Calculated properties

| Compound | Symmetry | Functional | Heat of formation [eV atom⁻¹] |
|---|---|---|---|
| KIBr4 | I4/mcm | r2SCAN+rVV10 | -0.72 |
| KCuPuSe3 | Cmcm | r2SCAN+rVV10 | -1.35 |
| CsPbInCl6 | P312 | r2SCAN+rVV10 | -1.64 |
| Cu2C5NH4SBr | Pc | DFT (r2SCAN) | -0.06 |
| C10H8ClN3O4 | P21 | r2SCAN+rVV10 | -0.23 |
| Na3La3SnS8 | R-3m | r2SCAN+rVV10 | -1.77 |
| KTP-type KVO(PO4) | - | r2SCAN+U | -2.59 |
| HoMoO4Cl | C2/m | DFT (r2SCAN) | -2.75 |
| LiCr2AsO6 | R3 | r2SCAN+U | -2.07 |
| TlAgHg2S4 | I-42m | r2SCAN+rVV10 | -0.20 |
| La4SnAs2Se | P2/m | r2SCAN+rVV10 | -1.71 |
| CuNi(CN)4 | Cmcm | r2SCAN+rVV10 | 0.38 |
| LiPb2YSe4 | P2/m | r2SCAN+rVV10 | -1.26 |
| CoNi3P2 | Ibam | DFT (r2SCAN) | -0.46 |
| CsLi2TlCl6 | Cm | r2SCAN+rVV10 | -1.69 |
| CsKGeF6 | P312 | DFT (r2SCAN) | -2.96 |
| Mg2InVO6 | R3 | DFT (r2SCAN) | -2.50 |
| Hf2NiPdCu2In2 | P-4m2 | DFT (r2SCAN) | -0.41 |
| Sc3Zn2Ga | P4/mmm | DFT (r2SCAN) | -0.50 |
| NiPt5P | P4/mmm | DFT (r2SCAN) | -0.25 |
| FrK2H3 | P-3m1 | r2SCAN+rVV10 | -0.26 |
| Zr3Pd2Cu | P4/mmm | DFT (r2SCAN) | -0.43 |
| Sc6CuIn3 | P21/m | DFT (r2SCAN) | -0.38 |
| RaLa2CoS5 | I4/mcm | DFT (r2SCAN) | -2.07 |
| Ba2AgGa3Ge4 | P-4m2 | DFT (r2SCAN) | -0.40 |
| Ba3In2Sb4 | C2/m | r2SCAN+rVV10 | -0.91 |
| Bi2InO6 | P321 | DFT (r2SCAN) | -1.18 |
| C13H11Cl3O2S4Zn | P-1 | r2SCAN+rVV10 | -0.18 |
| Sr2IF3 | C2/m | DFT (r2SCAN) | -3.64 |
| C5H5ClCuN3O2 | P21/c | r2SCAN+rVV10 | -0.19 |
| Hf4Pd | I4/mmm | DFT (r2SCAN) | -0.27 |
| ScZrSb2 | R-3m | r2SCAN+rVV10 | -0.93 |